{"formula": "Hf5Au", "sg": "C2/m", "xc": "r2SCAN", "mean distance from the Hf site to its 14 nearest neighbours [Å]": 3.255}